Simulation summary

We ran PBEsol on SrCa3S4 (space group P4/mmm) (-0.75% uniaxial strain along [110]) and found that its total energy per atom referenced to zero strain is 0.542 meV per atom and its stress along the uniaxial loading direction (positive for tension) is -0.999 GPa.
We ran r2SCAN+rVV10 on MgCd2Zn2O5 (space group R3m) (+2% biaxial strain in the (10-10) plane, other dimensions held) and found that its total energy per atom referenced to zero strain is 9.439 meV per atom and its direction-averaged in-plane stress σip (positive for tension) is 5.459 GPa.